DFT results

## La2YScP4 (space group P2/m)
r²SCAN results
interband ε2 at 0.5 eV: 1.7
interband ε2 at 0.75 eV: 8.6
interband ε2 at 1 eV: 11
interband ε2 at 1.25 eV: 10
interband ε2 at 1.5 eV: 11
interband ε2 at 2 eV: 9.1

## intermetallic Pd₄Sn (space group No. 43)
r²SCAN results
interband ε2 at 3 eV: 9.8
interband ε2 at 5 eV: 6.4

## Au₂Hf₄CN (space group No. 164)
r²SCAN results
interband ε2 at 0.5 eV: 63
interband ε2 at 0.75 eV: 39
interband ε2 at 1 eV: 38
interband ε2 at 1.25 eV: 24
interband ε2 at 1.5 eV: 20
interband ε2 at 2 eV: 14

## Ca2ScPt3Si4 (space group P-4m2)
r²SCAN results
interband ε2 at 3 eV: 8.4
interband ε2 at 5 eV: 7.2

## intermetallic Rh₂CuAl₃ (space group No. 65)
r²SCAN results
interband ε2 at 3 eV: 8.5
interband ε2 at 5 eV: 6.6

## calcium bismuth oxide Ca₅Bi₃O (space group No. 140)
r²SCAN+rVV10 results
interband ε2 at 0.5 eV: 5.8
interband ε2 at 0.75 eV: 1.1
interband ε2 at 1 eV: 1.6
interband ε2 at 1.25 eV: 2.5
interband ε2 at 1.5 eV: 3.4
interband ε2 at 2 eV: 5.8

## A15 Mo₃Ge (space group No. 223)
r²SCAN results
interband ε2 at 3 eV: 24
interband ε2 at 5 eV: 11

## NaTiSe2 (space group R-3m)
r²SCAN results
interband ε2 at 3 eV: 5.8
interband ε2 at 5 eV: 7.8

## cobalt palladium sulfide Co₅PdS₈ (space group No. 216)
r²SCAN results
interband ε2 at 0.5 eV: 32
interband ε2 at 0.75 eV: 53
interband ε2 at 1 eV: 21
interband ε2 at 1.25 eV: 13
interband ε2 at 1.5 eV: 12
interband ε2 at 2 eV: 15

## intermetallic LaMg₂InGa (space group No. 107)
r²SCAN results
interband ε2 at 0.5 eV: 60
interband ε2 at 0.75 eV: 49
interband ε2 at 1 eV: 32
interband ε2 at 1.25 eV: 38
interband ε2 at 1.5 eV: 25
interband ε2 at 2 eV: 19

## manganese cobalt silicide Mn₂CoSi (space group No. 47)
r²SCAN results
interband ε2 at 0.5 eV: 29
interband ε2 at 0.75 eV: 22
interband ε2 at 1 eV: 20
interband ε2 at 1.25 eV: 19
interband ε2 at 1.5 eV: 20
interband ε2 at 2 eV: 18

## intermetallic KPd₂Bi₂ (space group No. 12)
r²SCAN+rVV10 results
interband ε2 at 0.5 eV: 16
interband ε2 at 0.75 eV: 16
interband ε2 at 1 eV: 20
interband ε2 at 1.25 eV: 23
interband ε2 at 1.5 eV: 16
interband ε2 at 2 eV: 14